HISS gives an orthorhombic SrScAgSSe2(110) slab [Cmcm] (thickness t = 3.8 Å) an electron affinity χ of 3.11 eV. hybrid DFT (HSE06) gives a tetragonal Zr2NbIn(110) slab [P4/mmm] (thickness t = 7.5 Å) a vacuum work function of 4.26 eV. hybrid DFT (HSE06) predicts that Cu at the Pt position in hexagonal Y2PtSi3 [P6/mmm] (1 of 4 replaced) has an average DOS within approximately ±0.4 eV of the Fermi level of 0.279 states/eV per atom. hybrid DFT (HSE06) predicts that rhombohedral NiAl6 [R-3] has a calculated band gap of 0.00 eV. DFT (LDA) predicts that a triclinic RbSnCl2I(110) slab [P-1] (thickness t = 18.4 Å) (remark: doubtful: it includes the strain energy of another functional's geometry) has a surface energy of 0.16 J/m². DFT (LDA) predicts that a cubic NbFe2In(110) slab [Fm-3m] (thickness t = 8.6 Å) has an average DOS within approximately ±0.2 eV of the Fermi level of 1.027 states/eV per atom, a spin polarisation near the Fermi level of -40.36 % and a max. atomic spin moment ms of 1.859 μ_B. optB88-vdW gives orthorhombic Sc2ZnN [Cmcm] (remark: doubtful: it includes the strain energy of another functional's geometry) a ΔHf of -1.38 eV atom⁻¹. hybrid DFT (HSE06) gives Al at the Si position in a sheet of InSiTe3 (1 of 6 replaced) a calculated widest DOS gap near the Fermi level EF of 1.471 eV and a calculated occupied-unoccupied gap of 0.000 eV. DFT (LDA) gives Ir at the Cr position in hexagonal chromium disilicide (1 of 9 replaced) (remark: doubtful: it includes the strain energy of another functional's geometry) a substitutional energy of 1.87 eV. r2SCAN+D3(BJ) predicts that a neutral Se vacancy (site 2 of 2) in Sn5S6Se4 [P-3m1] (45-atom cell) has an average outward breathing displacement of the defect's nearest neighbours of 0.032 angstrom and a largest displacement of a host atom of 0.604 angstrom. MACE-MPA-0 (machine-learned potential) gives orthorhombic B8N3P4As [Pmm2] a shear modulus (VRH average) of 119.0 GPa, a VRH Young's modulus of 296.9 GPa, a polycrystalline Poisson's ratio ν (Hill average) of 0.247 and an empirical-model Hv of 17.97 GPa. PET-OMat-S (machine-learned potential) gives monoclinic La4FeRuRh2Ge8 [Cm] a V/N of 20.5 A^3/atom.